DFT results

We ran HSE on KCaCuF₆ (Imma) and found that its calculated band gap is 3.47 eV. We ran HSE on CaPd2Sb2 (I4/mmm) and found that its calculated band gap is 0.00 eV. We ran HSE on ZnS2 (Pa-3) and found that its calculated band gap is 2.50 eV. Experiment gives it a band gap of 2.7 eV. When FrMn₅Se₈ (C2/m) is calculated with HSE, the calculated band gap is 0.00 eV. When Co₂Sc₂O₇ (I4₁/a) is calculated with r2SCAN+U, the calculated band gap is 1.30 eV. We ran HSE on Ag₂AsPS₄ (P1) and found that its calculated band gap is 2.75 eV. When Rb₂PtAs₂S₆ (P3̄) is calculated with HSE, the calculated band gap is 1.63 eV. We ran r²SCAN on Sc₂PdGe₂ (P4/mbm) and found that its calculated band gap is 0.00 eV.